First-principles data

Within DFT (PBE), CMo₄N₅Ta₂ in P3m1 (+1% biaxial strain in the (0001) plane) is found to have a volume of 11 Å³/atom.

Within DFT (PBE), Al₂GaN₃ in Cm is found to have a volume of 11 Å³/atom.